Simulation summary

At the r2SCAN level, monoclinic ScAl2In3N6 [P2/m] (remark: doubtful: the cell and its end members may not have kept one structure) shows an energy of mixing ΔE_mix (reference states: ScInN2 and AlInN2, both in space group P2/m) of 49.31 meV per atom.